formula & system & method & remark & result \\
\hline
bare GaAs(110) & surface As atom (bonded to 3 Ga, and to B of the adsorbate; 0.2 Å below the adsorbate-free surface's top heavy atom) beside intact adsorbed BF3, coverage 0.74 per nm² & PBEsol ΔSCF on r²SCAN+rVV10 geometries & its lab check passed, but had no case like this & As 3d5/2 CLS relative to the substrate component 0.12 eV \\
bare In0.5Ga0.5As(110) surface & As atom (bonded to 3 H, and to Ga of the surface) of intact adsorbed AsH3, areal coverage of 0.69 per square nanometer & r²SCAN ΔSCF on r²SCAN+rVV10 geometries & not checked against measurements; the alloy is an ordered stand-in & shift in As 3d5/2 core ionisation energy relative to arsenic attached to 3 H in AsH3 gas -0.94 eV; initial-state contribution to the As 3d5/2 core-level shift relative to As bonded to 3 H in gas-phase AsH3 1.56 eV; electronic relaxation part of the arsenic 3d5/2 XPS shift, referenced to As attached to 3 H in AsH3 vapour -2.50 eV \\